Computed values

compound & symmetry & system & theory & remark & result \\
\hline
Fe2Ga8AlIn & I4/m & - & vdW-DF2 & - & ΔE$_f$ 0.06 eV/atom \\
CdPb$_2$SeTe$_2$ & P$\bar{3}$m1 & neutral antisite Cd on the Pb sublattice, 24-atom cell, from the pure elements & r2SCAN+rVV10+SOC & doubtful: it includes the strain energy of another functional's geometry & formation energy E$_f$ 0.13 eV \\
beryllia (BeO) & Pm$\bar{3}$n & neutral Be vacancy, 48-atom cell & HSE & - & mean outward NN displacement Δr around the defect 0.151 Å; max. displacement of host atoms 0.217 Å \\
Pt3Al & I4/mcm & Co substituting for Al, 1 in 8 & r²SCAN & - & largest on-site spin moment 2.436 μ_B \\
LaY2B6 & R-3m & - & vdW-DF-C09 & - & average volume per atom 12.6 Å3/atom \\
Ta4IrCo & P4/mcc & - & GGA-PBEsol & - & lowest optical phonon frequency at Γ (imaginary shown as negative) 77.98 cm⁻¹ \\
RhRu$_5$ & P$\bar{6}$m2 & neutral N in an interstitial position, 54-atom cell, Rh-rich & GGA-PBEsol & doubtful & formation energy E$_f$ 1.87 eV \\
YNi4Sn6 & I-42m & - & PET-OMat-S (machine-learned potential) & - & bulk modulus B$_0$ 82 GPa \\